DFT results

r2SCAN run on copper in Fm-3m, selenium on the copper sublattice at the γus configuration for (111) slip by 1/6[11-2] finished: net atomic charge of Se from Bader analysis, site nearest the fault plane = -0.54 e, shortest interatomic distance from Se at the site adjacent to the fault plane (closest site) = 2.534 Å, QTAIM charge of Se at a site remote from the fault = -0.54 e, shortest interatomic distance to Se at a site far from the fault = 2.584 Å, relaxation volume far from the fault = 7.7 Å3
r2SCAN run on amorphous InGaZnO4, Zn atom (with a share of the trapped electrons; neighbours O at 1.96, 2.00 and 2.18 Å; nearest metal Zn at 2.55 Å; 4.4 Å from the defect) at an O vacancy holding one H (charge -1; as H on metal; the missing O was bonded to 1 In, 2 Ga and 1 Zn; nearest metals Ga at 1.8 Å, Ga at 2.1 Å, In at 2.3 Å, Zn at 2.4 Å and In at 3.7 Å) (remark: not checked against measurements; a learned potential made the glass; metals trap two of the electrons, and in HSE06 such forms are almost never as stable as charge +1; without the cell's charged background, about 0.2 eV higher per unit of positive charge; with the core hole its sign may differ) finished: initial-state zinc 1s core-electron binding energy minus its mean value in the film without defects = 0.66 eV, Zn 1s BE shift (initial state only, same atom, defective minus pristine) = 0.30 eV
binary-encounter-Bethe (BEB) theory on Hartree-Fock orbitals with an ωB97M-V threshold run on gaseous GaMe(NCO), name: (isocyanato)(methyl)gallium (remark: not checked against measurements) finished: maximum total electron-impact ionization cross section = 9.88 Å², electron energy at the peak of the ionisation cross section = 83 eV
RPBE run on ruthenium at the coincidence-lattice interface of molybdenum (110) with the titanium-terminated (111) face of TiN, one solute atom per 0.98 nm², matched at 14:13 surface cells, rotated by 0.8°, TiN strained by 0.2% and -2.7% (remark: not checked against measurements; an idealized interface, with no sites tried inside the TiN) finished: segregation energy at the most stable site, relative to a substitutional site in bulk Mo (negative = favorable segregation) = -0.59 eV
HSE06 on r²SCAN+rVV10 geometries run on a free-standing (100) film of 6 cation layers cut from polar orthorhombic (Pca21) HfO2, polar axis c, at -3% biaxial strain, bare (remark: not checked against measurements; the k-mesh can miss a band edge) finished: average bulk-based EA of the two surfaces = 2.94 eV
r²SCAN ΔSCF on r²SCAN+rVV10 geometries run on (2×2)-O/Ru(0001) (0.25 ML, hcp hollow), N atom (bonded to 2 C and Si) of intact adsorbed SiMe3(NMe2), coverage 0.99 per nm² (remark: not checked against measurements) finished: N 1s core-level shift vs. N bound to 2 C and Si in gas-phase DMATMS after adding the work function of the adsorbate-free surface = -0.16 eV, initial-state N 1s CLS (ref.: N bonded to 2 C and Si in gas-phase DMATMS, work function Φ of the adsorbate-free surface added) = 2.20 eV, N 1s final-state shift relative to N bonded to 2 C and Si in gas-phase DMATMS (vacuum-referenced by adding the adsorbate-free surface's work function) = -2.36 eV
ωB97M-V//r²SCAN+rVV10 run on amorphous SiO2 with 4.1 OH per nm², reaction O-[C5H13O2Si]* + HfCp(NMe2)3 → O-Hf(C5H5)(NMe2)2* + [C5H13O2Si]NMe2 (HfCp(NMe2)3 = (cyclopentadienyl)tris(dimethylamido)hafnium) at a full inhibitor layer of trimethoxy(propyl)silane (bound by Si(nPr)(OMe)3 + H* → SiC5H13O2* + CH4O; 2.8 per nm²), less one molecule per cell,, 1.45 nm² cell (remark: not checked against measurements; one patch of a glass that a learned potential made; the separated products may be too high; the slab has a lower form) finished: overall energy change of reaction from isolated reactants to isolated products = 0.03 eV
PBE0-D3(BJ) run on gaseous AlMe2Cl(NCMe), NCMe: acetonitrile finished: molecular dipole moment = 8.70 D, orbital energy of the HOMO = -6.85 eV, theoretical HOMO/LUMO gap, ΔEH-L = 5.90 eV, zero-point vibrational correction = 314.6 kJ mol⁻¹, absolute entropy at 298 K (standard state) = 448 J/(mol K), calculated harmonic wavenumber of the strongest IR absorption band = 694 cm-1
harmonic transition-state theory on RPBE//rev-vdW-DF2 run on reaction Cu(hfac)(vtms)* → Cu(vtms)* + hfac* on Al-terminated θ-CuAl2(001) precovered with 5.5 CH3 per nm², 1.83 nm² cell, hfac: hexafluoroacetylacetonate, vtms: vinyltrimethylsilane, SiC5H12 (remark: the surface itself rearranges; the layer rearranges into a higher form than its reference, and a lower one may exist; may be too fast, as any rise to the separated fragments isn't counted) finished: log10 of the reactive uptake coefficient at 300 °C, excluding site blocking by the layer = -20.5
HSE06-D3//r²SCAN+rVV10 run on adsorbed H2S on the clean p(2×2)-reconstructed Si0.5Ge0.5(100) surface with buckled dimers, coverage 0.82 per nm², reacted: split into SH (on Si) and H (on Ge), 1 S-H bond opened (remark: the same calculation in r2SCAN+rVV10 missed its lab check; one random arrangement of the alloy; other products may be lower) finished: reactive adsorption energy from the gas (negative if exothermic) = -2.18 eV
harmonic transition-state theory on r²SCAN+rVV10//rev-vdW-DF2 run on elementary step SiH3SiH2SiH2(ad) → SiH3SiH2(ad) + SiH2(ad) on TiSi(210) terminated by Si atoms (axis order b < c < a) (remark: the same calculation in rev-vdW-DF2 missed its lab check on barriers; an adsorbate has partly split) finished: 200 °C forward rate constant, log10(k/s⁻¹) = 4.9, 300 °C forward rate constant, log10(k/s⁻¹) = 6.4, 400 °C forward rate constant, log10(k/s⁻¹) = 7.5
PBEsol run on otherwise H-saturated Si(110) surface, band of the Ge-Cl stretch of Cl bonded to Ge (mixed with the motion of the slab's own bonds; one mode per cell) at the reacting site after the step SiH2Cl2(g) → SiH2Cl* + Cl* (at two bonded surface atoms (bare Ge and bare Ge)), 1.3 nm² cell (remark: not checked against measurements; the product may have lower forms; less sure, as it couples to atoms that were held) finished: IR band intensity per simulation cell (electric field along the surface normal) = 2.0 km/mol
PBEsol run on cobalt metal in P63/mmc, cleavage fracture on a (0001) plane decorated with Pd_Co substitutional defects, 4.78 Pd per nm² or 1 per 4 primitive cells of the plane, neutral cell, cut between atomic planes 1.98 Å apart (remark: this method missed its lab check) finished: change in relaxed cleavage energy per palladium atom (energy of segregation from the crystal to the cleaved surface, negative means embrittlement) = -0.67 eV, change in relaxed work of separation ΔW_sep/W_sep,0 relative to the pure crystal = -10.1 %
rev-vdW-DF2//r²SCAN+rVV10 run on bare molybdenum(110), reaction phenol → C6H5O* + H* (by C-H scission), 1.12 nm² cell (remark: not checked against measurements) finished: energy change of reaction from isolated reactants to adsorbed products = -2.64 eV
B2GP-PLYP-D3(BJ)//ωB97X-D3(BJ) run on dissociative electron ionisation of an isolated SeOBr molecule giving neutral SeO, Br⁺ and 2 outgoing electrons (remark: not checked against measurements) finished: reaction threshold energy from thermochemistry at 0 K = 13.35 eV
ωB97M-V//ωB97X-D3(BJ) run on AsF2⁻ + H dissociation channel of isolated AsHF2⁻ (remark: not checked against measurements) finished: ΔE_diss(0 K) = 2.47 eV
r²SCAN+rVV10 run on hydroxylated α-Al2O3(0001) (15.3 bridging OH/nm²), surface O atom (bonded to H and Al, and to Al of the adsorbate; donating 2 H bonds to O; 0.2 Å above the adsorbate-free surface's top heavy atom) beside the adsorbed product of the step O-H* + O-AlMe(OiPr)* → (O)2Al(OiPr)* + CH4 (earlier: AlMe2(OiPr) monomer binds at O-H and loses Me as CH4), coverage 0.73 per nm² (remark: the product may have lower forms) finished: internuclear distance of the oxygen-hydrogen bond = 0.98 Å, internuclear distance of the oxygen-aluminum bond = 1.87 Å, distance from surface O to the bonded Al atom of the adsorbate = 1.85 Å, shortest H···O distance as hydrogen-bond donor = 2.05 Å
r²SCAN+rVV10 run on Co(CO)3(NO) on clean C54-TiSi2(001), coverage 0.64 per nm², reacted: split into CoC3O3 (on Si and Ti), N (on Si and Ti) and O (on Si and Ti), 1 Co-N and 1 N-O bonds opened (remark: not checked against measurements; the thin slab distorts; the surface is metastable, as it has a lower form; other products may be lower) finished: reactive adsorption energy from the gas (negative if exothermic) = -8.02 eV
HSE06 run on monoclinic zirconium(IV) oxide, silicon-on-zirconium substitution, charge -1, spin 1/2, about C1 symmetry, nucleus: O with 1 Si at 1.69 Å and 2 Zr at 2.15 to 2.16 Å, 1.69 Å from the atom with the most spin finished: a_iso(¹⁷O) = -31.0 MHz, A_dip(¹⁷O) (A∥ = A_iso + 2A_dip) = -8.07 MHz, ¹⁷O quadrupolar coupling constant CQ = 2.42 MHz, EFG asymmetry parameter η = 0.87, ∫(ρ↑ − ρ↓) dV over the atom's Voronoi cell = 0.047 electrons, PAW-sphere s spin population of the atom = 0.004 electrons
harmonic transition-state theory on r²SCAN+rVV10//rev-vdW-DF2 run on reaction Ir(CH3C(O)CC(CH3)O)(acac)2* → Ir(acac)2* + CH3C(O)CC(CH3)O* on Ir(111), acac: acetylacetonate (remark: the same calculation in rev-vdW-DF2 missed its lab check on barriers) finished: 200 °C forward rate constant, log10(k/s⁻¹) = 5.4, 300 °C forward rate constant, log10(k/s⁻¹) = 6.8, 400 °C forward rate constant, log10(k/s⁻¹) = 7.8, log10 of the reverse reaction rate per site in s⁻¹ at unit coverages and 300 °C = 1.6
r2SCAN run on heavily Ga-doped ZnO (P6₃mc) at a doping level of 5.9×10²⁰ cm⁻³ (1.39% of Zn replaced), periodic array of neutral dopants, at the undoped r2SCAN lattice, no spin-orbit coupling (remark: not checked against measurements) finished: EF − EC = 0.868 eV
ωB97M-V//ωB97X-D3(BJ) run on gaseous Ti(OiPr)⁺, triplet, cation of: isopropoxotitanium (remark: the singlet is spin-contaminated, so the true gap is probably about twice this) finished: relative electronic energy of the singlet (triplet = 0) = 0.36 eV
HSE06 (partly with r²SCAN force constants) + T-matrix and Boltzmann transport run on wurtzite gallium mononitride in P63mc, arsenic-on-gallium substitution, charge +2, no free-carrier scattering, 1e20 defects/cm³, 300 K, relaxation-time approximation (remark: the same calculation in r2SCAN missed its lab check on dopants that give free carriers; the defect's scattering is probably a little low) finished: frequency up to which the spectral thermal conductivity integrates to 50% of κ_lat = 2.5 THz, phonon mean free path at 50% cumulative thermal conductivity = 770 nm
PBE0-D3(BJ)/SMD//B3LYP-D4 with no outer waters run on aqueous conversion of [Ga(HP2O7)(OH)(H2O)3]⁻ (octahedral, singlet, ligand bound by 2 phosphoryl O, protonated at phosphoryl O) to [Ga(HP2O7)(OH)(H2O)2]⁻ (trigonal bipyramidal, singlet, ligand bound by 2 phosphoryl O, protonated at phosphoryl O), balanced by liquid water; ligand, in any protonation state: pyrophosphate (remark: not checked against measurements) finished: ΔG⦵ at 25 °C = 2.5 kJ mol⁻¹
r²SCAN+rVV10 run on polar orthorhombic (Pca21) ZrO2 with In on 3.12% of the cation sites and Ta on 3.12% of the cation sites, stress-free, one quasi-random Zr30InTaO64 cell, uniform polarization reversal with the polar and spacer layers swapping roles (remark: the band's highest image may be no saddle; another path to the same state is lower) finished: volume per cation at the transition state = 36.84 Å3, theoretical energy band gap (at the transition state) = 4.75 eV
B2GP-PLYP-D3(BJ)//ωB97X-D3(BJ) run on gaseous ZrMeCl, name: chloro(methyl)zirconium (remark: the singlet is spin-contaminated, so the true gap may differ much; a ground state's spin is unsure) finished: relative electronic energy of the singlet (triplet = 0) = 0.09 eV
r²SCAN+rVV10//rev-vdW-DF2 run on loss of one I from SiI2OC(CH3)(CHC(CH3)(O))* to form SiIOC(CH3)(CHC(CH3)(O))* and I* on mixed Ni/Si-terminated NiSi(111) (remark: the same calculation in rev-vdW-DF2 missed its lab check; no saddle was found on the path) finished: barrier along the proposed path, relative to the adsorbed reactant = 0.33 eV
PBEsol on r²SCAN geometries run on an extra Cu atom in amorphous Hf41Si11N48, relaxed from the largest voids, mean over sites (remark: not checked against measurements; a learned potential made the glass) finished: solution energy relative to bulk Cu = 0.48 eV
r²SCAN on HSE06 geometries run on 4H-carborundum, vacant silicon site, 4H polytype, charge -2, spin 1, on the quasi-cubic site of Si, about Cs symmetry, nucleus: C with 4 Si at 1.88 to 1.89 Å, 3.13 Å from the atom with the most spin (remark: not fully relaxed; in a test radical the isotropic part was over 25% off the all-electron value) finished: ¹³C isotropic hyperfine parameter a_iso = -7.71 MHz, ¹³C anisotropic hyperfine parameter b (A∥ = a + 2b) = -1.04 MHz
HSE06-D3(BJ)//r²SCAN+rVV10 run on bulk solid CoCl2 in R-3m, etch reaction CoCl2(s) + 2 HI(g) → CoI2(g) + 2 HCl(g) (remark: only r2SCAN+rVV10 has a lab check's verdict) finished: overall reaction energy per removed atom = 1.93 eV
RPBE run on Cu at the coincidence interface of Rh(111) with O-terminated α-quartz SiO2(0001), one solute atom per 0.81 nm², matched at 13:4 surface cells, rotated by 13.9°, SiO2 strained by -1.5% and -1.5% (remark: the same calculation in r2SCAN missed its lab check; an idealized interface, with no sites tried inside the SiO2; the fracture surfaces are metastable; the bare oxygen-rich face may have a lower form) finished: Rice-Wang strengthening energy per solute atom (positive = strengthening, negative = embrittling), solute remaining on the Rh surface = -0.50 eV
PBEsol run on Pca2₁ ZrO2 with 6.25% La on cation sites and compensating vacancies on 1.56% of O sites, dopants filling adjacent cation planes perpendicular to the b axis in turn, stress-free, Zr30La2O63 cell, single domain, axis 1 the long one and 3 along the polarization as counted from fluorite (remark: not checked against measurements) finished: elastic stiffness constant C44 = 77 GPa, elastic stiffness constant C55 = 71 GPa, elastic stiffness constant C66 = 102 GPa